Computed values

cubic CaLaRh2 (space group Fm-3m) | optB88-vdW | atomic volume 21.5 Å³/atom